According to DD-r²SCAN, a Sn dopant on a Hf site adjacent to a Ta dopant on a Hf site in baddeleyite-type HfO2 (net spin 0 μB at charge +1 and 1 μB at charge 0, in a metastable form at charge 0) (remark: one charge is never the lowest (negative U); from an extrapolated curve; such barriers missed their lab check, and real ones can be far lower) has a classical electron trapping barrier from configuration-coordinate potential energy curves, defect charge +1 before capture of 0.13 eV.

At the ωB97X-D3(BJ) level, the gas-phase MoH(O)2Cl···AlH3 adduct formed prior to ligand exchange to MoH2(O)2 and AlH2Cl (singlet) shows a S − ΣS(free reactants) at 298 K, 1 bar of -150.6 J/(mol K), a d(Mo–Al) of the additional bond between the reactants of 2.82 Å, a MBO of the extra Mo–Al bond between the two reactants of 0.23, a d(O–Al) of the additional bond between the reactants of 1.92 Å, a MBO of the extra O–Al bond between the two reactants of 0.57 and a sum of Hirshfeld charges on the atoms of the first reactant of 0.08 e.

According to DD-PBE0 on r²SCAN geometries, an extra Ni atom in amorphous sp²-bonded BN (charge +2, Fermi level at mid-gap, mean over cells' lowest sites) (remark: not checked against measurements; the glass is a bond-switching model; the glass settled further in some cells) has a solution energy relative to an isolated Ni atom of -1.99 eV.

According to r²SCAN+rVV10, perovskite-type KNbO3 ((111) film at -2% biaxial strain, space group R3m) (remark: not checked against measurements) has an average K–ligand bond length of 2.801 Å, a min. K bond length of 2.762 Å, an effective coordination number of K of 11.8, a maximum deviation of potassium from its ideal crystallographic position of 0.09 Å, an average Nb–ligand bond length of 1.964 Å and a min. Nb bond length of 1.898 Å.

According to harmonic transition-state theory on r²SCAN+rVV10//rev-vdW-DF2, the reaction AlH(Me-amd)* → Al(Me-amd)* + H* on Cu(111) (Me-amd: N,N'-dimethylacetamidinate) (remark: the same calculation in rev-vdW-DF2 missed its lab check on barriers) has a log10 of the forward rate coefficient in s⁻¹ at 200 °C of 12.7, a log10 of the forward rate coefficient in s⁻¹ at 300 °C of 12.9, a log10 of the forward rate coefficient in s⁻¹ at 400 °C of 13.0 and a log10 of the reverse rate coefficient in s⁻¹ per surface site at 300 °C, for unit coverages of the reacting species of 11.8.

According to HSE06 ΔSCF on r²SCAN+rVV10 geometries, an O atom (bonded to H and C, and to Zn of the surface; donating an H bond to S) of intact adsorbed MeOH on bare zinc-blende ZnS(110) (coverage 0.82 per nm²) (remark: not checked against measurements) has a chemical shift ΔEb of the O 1s binding energy relative to O bound to H and C in gaseous methyl alcohol of -0.26 eV.

At the RPBE ΔSCF on r²SCAN+rVV10 geometries level, a Ti atom (in C6H18N3Ti; bonded to 3 N, and to Ta of the surface) of the adsorbed product of the step Ti(NMe2)4 → Ti(NMe2)3* + NMe2* on bare (110)-oriented tantalum surface (coverage 0.81 per nm²) (remark: not checked against measurements; the product may have lower forms; less sure for a transition metal in a compound) shows a core-level Ti 2p3/2 binding-energy shift (relative to Ti bonded to 4 N in gaseous Ti(NMe2)4, after adding the adsorbate-free surface's work function) of -1.38 eV.

According to rev-vdW-DF2, the band of the O-H stretch of hydrogen-bonded OH bonded to two Al and Ti (the higher in wavenumber of 2 such; one mode per cell) at the reacting site after the step O-SiMe3* + TiCl4 → O-TiCl3* + SiMe3Cl (earlier: SiMe3(NMe2) binds at O-H and loses NMe2 as HNMe2) on hydroxylated α-Al2O3(0001), with 15.3 bridging OH per nm² (1.4 nm² cell) (remark: the product may have lower forms) has a mean length of the bonds involved in the stretch of 0.989 Å.